PbRu(PO4)2 (C2/m) by hybrid DFT (HSE06) → computed band gap 2.05 eV
K2NaVF6 (R-3m) by hybrid DFT (HSE06) → computed band gap 3.60 eV